Formula  System  Theory  Remark  Arrhenius activation energy of the surface reaction starting from the adsorbed state at 250 °C [eV]  log10 of the forward rate constant from the adsorbed state (s⁻¹) at 250 °C  log10 of the backward rate constant (s⁻¹) at 250 °C  kB T² d ln k_des/dT for the gaseous product at 250 °C [eV]  log10 k in s⁻¹ for the product desorption step at 250 °C  log10 of the probability of reaction per gas-surface collision at 250 °C
a-SiO2 slab with 4.1 surface OH per nm²  reaction O-H* + HfCp2Cl2 → O-Hf(C5H5)2Cl* + HCl (HfCp2Cl2 = dichlorobis(cyclopentadienyl)hafnium) at a full inhibitor layer of (dimethylamino)trimethylsilane (bound by SiMe3(NMe2) + H* → SiC3H9* + C2H7N; 2.8 per nm²), less one molecule per cell,, A = 1.45 nm², P = 10 Pa  transition-state theory on HSE06-D3(BJ)//r2SCAN+rVV10  not checked against measurements; one patch of a glass that a learned potential made; the slab has a lower form; with estimated vibrations  1.50  -2.7  12.1  0.28  12.9  -12.4
amorphous Si3N4 with 4.3 NH2 and 4.3 NH per nm²  reaction N-H* + Ru(EtCp)2 → N-Ru(EtCp)* + EtCpH (Ru(EtCp)2 = bis(ethylcyclopentadienyl)ruthenium) at a full inhibitor layer of butanal (bound by butanal → C4H8O*; 0.9 per nm²), 1.16 nm² cell, gas at 10 Pa  transition-state theory on ωB97M-V//r2SCAN+rVV10  not checked against measurements; its edge-sharing tetrahedra may be unusually reactive; one patch of a glass that a learned potential made; the slab has a lower form; with estimated vibrations  2.90  -15.0  4.5  0.88  9.9  -22.7